According to WC, the Ge(P) defect in In3PSb2 (space group P-3m1, no. 164) (substituted fraction x = 1/4) has a density of electronic states g(E) within roughly 0.4 eV on either side of the Fermi level of 0.526 states/eV per atom.
At the HSE06 hybrid DFT level, a neutral Co-on-B antisite in Co8NiB2Si4 (space group I-42m) (30-atom cell) shows a density of electronic states g(E) within roughly 0.4 eV on either side of the Fermi level of 0.140 states/eV per atom, a spin polarisation in the vicinity of the Fermi level of 32.20 %, a cell spin magnetic moment of 19.92 Bohr magnetons and a highest spin moment of any atom of 2.137 Bohr magnetons.
According to DFT (PBEsol), Fe5Pt3Ni2 (space group P4/mmm) (remark: doubtful) has a density of electronic states g(E) within roughly 0.4 eV on either side of the Fermi level of 0.827 states/eV per atom and a spin polarisation in the vicinity of the Fermi level of -41.38 %.
According to DFT (PBEsol), a neutral Ru interstitial in RuNiAl12 (space group Amm2) (28-atom cell) has a density of electronic states g(E) within roughly 0.4 eV on either side of the Fermi level of 0.380 states/eV per atom.
According to r²SCAN+rVV10, CoInSn (space group P4/mbm) has a density of electronic states g(E) within roughly 0.4 eV on either side of the Fermi level of 0.626 states/eV per atom.
According to HSE06 hybrid DFT, La8Sn5P (space group I-4, no. 82) has a density of electronic states g(E) within roughly 0.4 eV on either side of the Fermi level of 0.555 states/eV per atom.
At the r²SCAN+SOC level, the neutral In(Ga) defect (next to 4 Sb) in In3Ga3AsSb5 (space group Cm, no. 8) (cell size N_atoms = 36) shows a density of electronic states g(E) within roughly 0.4 eV on either side of the Fermi level of 0.048 states/eV per atom.
At the DFT (PBEsol) level, the W(Mo) defect in ZrMo2B4 (space group C2/m, no. 12) (substituted fraction x = 1/10) shows a density of electronic states g(E) within roughly 0.4 eV on either side of the Fermi level of 0.356 states/eV per atom.
At the HSE06 hybrid DFT level, ScRhNi4 (space group F-43m, no. 216) shows a density of electronic states g(E) within roughly 0.4 eV on either side of the Fermi level of 0.631 states/eV per atom, a spin polarisation in the vicinity of the Fermi level of -61.21 % and a highest spin moment of any atom of 0.795 Bohr magnetons.
According to HSE06 hybrid DFT, the neutral N(i) defect in BaTa5O8 (space group P4/m, no. 83) (cell size N_atoms = 28) has a density of electronic states g(E) within roughly 0.4 eV on either side of the Fermi level of 0.165 states/eV per atom.
According to SG4, HfZr2TaS8 (space group C2/m, no. 12) has a density of electronic states g(E) within roughly 0.4 eV on either side of the Fermi level of 0.291 states/eV per atom.
At the DFT (PBEsol) level, the Cd(Ir) defect in IrO2 (space group Pa-3, no. 205) (substituted fraction x = 1/16) (remark: doubtful: the average over energy may be far from the value at the Fermi level itself, and can even change the other way) shows a density of electronic states g(E) within roughly 0.4 eV on either side of the Fermi level of 0.596 states/eV per atom.
According to HSE06 hybrid DFT, Br substituting for Te (5-fold site) in Sc3Te4 (space group Cmmm) (1 in 16) has a density of electronic states g(E) within roughly 0.4 eV on either side of the Fermi level of 0.348 states/eV per atom.
At the r2SCAN meta-GGA level, Al substituting for Ge in Co2Ge (space group P4/nmm) (1 in 8) shows a density of electronic states g(E) within roughly 0.4 eV on either side of the Fermi level of 0.752 states/eV per atom, a spin polarisation in the vicinity of the Fermi level of -47.67 %, a cell spin magnetic moment of 19.43 Bohr magnetons and a highest spin moment of any atom of 1.438 Bohr magnetons.
According to r2SCAN meta-GGA, the neutral V(Cu) defect in AuAgCuIn3 (space group C2/m, no. 12) (cell size N_atoms = 36) has a density of electronic states g(E) within roughly 0.4 eV on either side of the Fermi level of 0.331 states/eV per atom.
According to r2SCAN meta-GGA, Ca4AgAu2Bi (space group R-3m, no. 166) has a density of electronic states g(E) within roughly 0.4 eV on either side of the Fermi level of 0.426 states/eV per atom, a VRH shear modulus G of 17.44 GPa, a Hill-averaged Young's modulus of 45.67 GPa, an elastic tensor component C11 of 73.26 GPa, an elastic tensor component C12 of 42.19 GPa and an elastic tensor component C13 of 25.55 GPa.
At the rSCAN level, the neutral V(Ag) defect in SrAgAl6 (space group P4/mmm, no. 123) (cell size N_atoms = 32) shows a density of electronic states g(E) within roughly 0.4 eV on either side of the Fermi level of 0.276 states/eV per atom.
According to DFT-LDA, the neutral Ti(Al) defect (11-fold site) in TiIrAl5 (space group P4/mmm, no. 123) (cell size N_atoms = 28) has a density of electronic states g(E) within roughly 0.4 eV on either side of the Fermi level of 0.470 states/eV per atom.
At the AM05 level, YbCoNiSi2 (space group F222, no. 22) (remark: doubtful) shows a density of electronic states g(E) within roughly 0.4 eV on either side of the Fermi level of 0.636 states/eV per atom.
At the mBEEF level, MgYSn2 (space group I4/mmm, no. 139) shows a density of electronic states g(E) within roughly 0.4 eV on either side of the Fermi level of 0.463 states/eV per atom.
According to DFT (PBEsol), the W(Ti) defect (next to 2 Au, 6 Ga and 4 Ti) in Ti6AuGa5 (space group Immm, no. 71) (substituted fraction x = 1/18) has a density of electronic states g(E) within roughly 0.4 eV on either side of the Fermi level of 0.767 states/eV per atom.
At the DFT (PBEsol) level, the neutral Vac(N) defect in V2ZnN (space group R-3m, no. 166) (cell size N_atoms = 28) shows a density of electronic states g(E) within roughly 0.4 eV on either side of the Fermi level of 0.683 states/eV per atom.
At the r2SCAN meta-GGA level, the neutral V(Ba) defect in Ba4Sr5Ir (space group I4/mmm, no. 139) (cell size N_atoms = 30) shows a density of electronic states g(E) within roughly 0.4 eV on either side of the Fermi level of 1.102 states/eV per atom.
At the DFT-LDA level, Pt2AuCu5 (space group I4/mmm) shows a density of electronic states g(E) within roughly 0.4 eV on either side of the Fermi level of 0.416 states/eV per atom.